Computed values

Crystal & Symmetry & Method & Result \\
\hline
intermetallic HfAuGa2 & P4/mmm, tetragonal & r²SCAN & volume-normalised absorption cross-section of a small spherical particle in water over 400–700 nm 12 μm²/μm³; volume-normalised absorption cross-section of a small spherical particle in water over 700–1350 nm 5.7 μm²/μm³ \\
zirconium bismuth antimonide Zr4Bi2Sb & I-42d, tetragonal & r²SCAN & shortest Zr–Sb distance 2.93 angstrom; shortest Zr–Bi distance 3.01 angstrom \\
C12H10BrNO & P-1 & r²SCAN+rVV10 & average Bader volume of C 10.3 Å³; average Bader volume of H 6.0 Å³; average Bader volume of O 17.5 Å³; average Bader volume of N 21.7 Å³; average Bader volume of Br 36.6 Å³ \\
rubidium lithium niobium selenide Rb2LiNbSe4 & Fddd, orthorhombic & r²SCAN + SOC & spin splitting ΔE_VB 0.00 meV; VB spin-splitting coefficient α 0.00 eV Å; conduction-electron spin splitting 0.00 meV; k-linear conduction-band spin-splitting coefficient 0.00 eV Å \\
intermetallic Mg3RhIr2In3 & P-62m, hexagonal & r²SCAN & electron occupation of the 5p subshell per indium atom 2.5; occupied In 5p band centre relative to E_F -3.52 eV \\
Na2Zn(SO4)2·4H2O & P21/c & r²SCAN shifted to the HSE06 gap & direct absorption edge (α = 1 μm⁻¹) 7.97 eV; calculated absorption onset energy minus bandgap 1.05 eV; direct absorption edge (α = 10 μm⁻¹) 8.90 eV; 589 nm absorption coefficient due to k-conserving transitions 0.00 per μm; η_max of an ideal 0.5 μm thick solar cell (direct transitions only) 0.0 % \\
intermetallic VFe4Sn & F-43m, cubic & r²SCAN & formation energy per atom 0.01 eV atom⁻¹ \\
LaRu2GeAs & I4mm, tetragonal & HSE06 & calculated band gap 0.00 eV \\